{"formula": "ordered Mg0.2Cd0.8S0.2Se0.8", "sg": "Imm2", "xc": "DFT-PBEsol", "lowest optical phonon at the zone centre (negative if imaginary) [cm⁻¹]": 34.90}
{"formula": "Li4BaP2", "sg": "I41/amd", "xc": "PET-MAD-S 1.6 (machine-learned potential)", "lowest optical phonon at the zone centre (negative if imaginary) [cm⁻¹]": 44.58}
{"formula": "Sc2AlN3", "sg": "Cmcm", "xc": "PET-OMat-S (machine-learned potential)", "lowest optical phonon at the zone centre (negative if imaginary) [cm⁻¹]": -58.12}
{"formula": "ordered Sc0.5In0.5N", "sg": "P3m1", "xc": "r²SCAN+D3(BJ)-ATM", "lowest optical phonon at the zone centre (negative if imaginary) [cm⁻¹]": 127.3}
{"formula": "BaLa2ZrO6", "sg": "P21/c", "xc": "MACE-MPA-0 (machine-learned potential)", "lowest optical phonon at the zone centre (negative if imaginary) [cm⁻¹]": -53.12}
{"formula": "InGaNAs", "sg": "P3m1", "xc": "DFT-PBE", "lowest optical phonon at the zone centre (negative if imaginary) [cm⁻¹]": 48.27}
{"formula": "Mo2CSi", "sg": "Pmn21", "xc": "SevenNet-0 (machine-learned potential)", "lowest optical phonon at the zone centre (negative if imaginary) [cm⁻¹]": 64.56}
{"formula": "ordered Mg0.5Hg0.5Se0.5Te0.5", "sg": "R3m", "xc": "SevenNet-0 (machine-learned potential)", "lowest optical phonon at the zone centre (negative if imaginary) [cm⁻¹]": 20.91}
{"formula": "ordered PtGe0.5Si0.5", "sg": "Pmn21", "xc": "PET-OMAD-S (machine-learned potential)", "lowest optical phonon at the zone centre (negative if imaginary) [cm⁻¹]": 30.83}
{"formula": "W2MoSi6", "sg": "Immm", "xc": "SevenNet-0 (machine-learned potential)", "lowest optical phonon at the zone centre (negative if imaginary) [cm⁻¹]": 77.02}
{"formula": "AgBiOTe", "sg": "P4/nmm", "xc": "SevenNet-l3i5 (machine-learned potential)", "lowest optical phonon at the zone centre (negative if imaginary) [cm⁻¹]": 20.33}
{"formula": "AgCuAl3", "sg": "P3m1", "xc": "PET-MAD-S 1.6 (machine-learned potential)", "lowest optical phonon at the zone centre (negative if imaginary) [cm⁻¹]": 99.07}